Simulation summary

With r2SCAN, we obtain for Sc3As2S (No. 71) (at 10 gigapascals) a d_max from Sc to its first coordination shell of 2.628 Å and a volumetric strain of -8.421 %.

Calculations on BaCaAs2 (No. 187) (uniaxial strain ∥ [1-100]: -1%) with LDA yield a min. optical phonon freq. at Γ (imag. as negative) of 97.08 cm^-1.

With WC, we obtain for InGaPSb (No. 156) (remark: without LO-TO splitting) a highest Γ-point phonon frequency of 333 cm^-1.

With PET-OMAD-S (machine-learned potential), we obtain for Al2Si2AsP (No. 8) a K_0 of 78 GPa.

Calculations on La3Au3Bi2SbH3 (R3) with PBEsol (remark: doubtful) yield an average ε_∞ of 29.38 and a long-wavelength refractive index n_∞ averaged over polarisation directions of 5.421.

With HSE06, we obtain for Ag3TiF7 (No. 8) (remark: without LO-TO splitting) a highest Γ-point phonon frequency of 562 cm^-1.

Calculations on RbBa2SbO (No. 123) with r2SCAN yield an E_form of -1.67 eV/atom.

Calculations on ZnCd2O3 (Cc) with PBEsol yield an E_form of -1.15 eV/atom.

Calculations on HfSnTe3S (No. 2) with rVV10 (remark: doubtful: it relaxed to a cell whose proportions differ from the given one's by over 8%) yield an atomic volume of 31.4 Å³/atom.

Calculations on TiPd2 (No. 139) (uniaxial strain ∥ [100]: +3%) with HSE06 (remark: doubtful) yield an elastic strain energy of -5.353 meV/atom.

With r2SCAN, we obtain for Ca2ZnH3O3F3 (No. 8) (remark: doubtful: the cell and its end members may not have kept one structure) an enthalpy of mixing ΔH_mix from the R3m end members CaHOF and ZnHOF of 8.533 meV/atom.

Calculations on Ba2SbAsO7 (No. 74) with r2SCAN+D3(BJ) (remark: doubtful: it includes the strain energy of another functional's geometry) yield an E_form of -2.16 eV/atom.

With PBEsol0, we obtain for K2Ga2S2TeSe (No. 6) a calculated E_g of 2.54 eV.

With PBEsol, we obtain for CdSnGeO4 (No. 26) an E_form of -1.31 eV/atom.

With HSE06, we obtain for InGaP2 (No. 160) an atomic volume of 23.0 Å³/atom.

With r2SCAN, we obtain for MoVN (No. 156) a ρ(300 K) of 25.0 μΩ cm.

With HISS, we obtain for BaGa2Sb (No. 99) a min. optical phonon freq. at Γ (imag. as negative) of 68.25 cm^-1.

Calculations on Li2TlAsO4 (No. 121) with PBEsol yield a harmonic average of the effective mass of holes over crystal directions of 1.166 mₑ, a G_VRH of 16.54 GPa, a Hill Young's modulus E_H of 45.45 GPa, an elastic tensor component C11 of 93.04 GPa and an elastic tensor component C12 of 57.28 GPa.

Calculations on FeMn3Al4 (No. 123) with r2SCAN yield an atomic volume of 13.0 Å³/atom.

Calculations on Sc3HfNb2P6 (No. 12) with PET-OMAD-S (machine-learned potential) yield an atomic volume of 17.0 Å³/atom.

With r2SCAN, we obtain for In5SnSb3Te (No. 1) (uniaxial strain ∥ [010]: -3.6%) an a of 6.643 Å, a unit cell dimension b of 7.772 Å, a c-axis length of 8.147 Å, a ρ of 5.590 g/cm³, an average nearest-neighbor distance of 2.804 Å and a minimum first-shell distance around Sb of 2.805 Å.

With rSCAN, we obtain for RuRhAl2 (No. 123) a calculated E_g of 0.00 eV.

With PBEsol+D3(BJ)-ATM, we obtain for Al3BN3P (No. 156) (same cell size and shape as Ga3BN3P) (remark: without LO-TO splitting) a highest Γ-point phonon frequency of 870 cm^-1.

Calculations on Ga2Al2P3N (No. 160) with HSE06 yield a calculated E_g of 1.04 eV.

Calculations on In3ScO6 (No. 148) with r2SCAN+D3(BJ) yield a calculated E_g of 2.58 eV.

With MACE-MPA-0 (machine-learned potential), we obtain for WAlS4 (No. 65) ([100], [001] shear strain component = +1.8%) an elastic strain energy of 1.070 meV/atom and a shear stress τ of 0.993 GPa.

With HSE06, we obtain for ZrNiCu4 (No. 216) a min. optical phonon freq. at Γ (imag. as negative) of 85.69 cm^-1.

Calculations on ZrGe3Si2N8 (No. 166) with GLLB-SC (remark: doubtful) yield a harmonic average of the effective mass of holes over crystal directions of 0.680 mₑ.

With SevenNet-0 (machine-learned potential), we obtain for NbAl (No. 227) (same cell size and shape as WAl) (remark: without LO-TO splitting) a highest Γ-point phonon frequency of 296 cm^-1.

Calculations on Co3Al2Ge2 (No. 71) (same cell size and shape as Co3Ga2Ge2) with r2SCAN yield a density of states within about 0.2 eV of the Fermi energy of 0.434 states/eV per atom.

With HSE06, we obtain for YLuAl2O6 (No. 148) a calculated E_g of 6.28 eV.

Calculations on Ca3GaN3 (No. 123) with HSEsol yield a min. optical phonon freq. at Γ (imag. as negative) of 111.7 cm^-1.